Simulation summary

Calculations on the point defect Ti_V in scheelite-type scandium vanadate (1 in 8) with DFT (PBEsol) (remark: doubtful) yield a net spin magnetic moment per cell of 0.447 μB and a largest atomic spin magnetic moment of 0.029 μB.
Calculations on the point defect Ag_Mg (site 2 of 3) in ordered Mg₀.₅Zn₀.₅O (space group P3m1) (1 in 9) with r2SCAN meta-GGA yield a net spin magnetic moment per cell of 1 μB and a largest atomic spin magnetic moment of 0.380 μB.
With DFT-LDA, we obtain for the point defect Al_Ge in GaNaGeS₄ (space group I4̄) (1 in 4) a net spin magnetic moment per cell of 0.927 μB and a largest atomic spin magnetic moment of 0.158 μB.
Calculations on the point defect Ba_K in ScLiK₂Cl₆ (space group I4/m) (1 in 10) with HSE06 hybrid DFT yield a net spin magnetic moment per cell of 1 μB.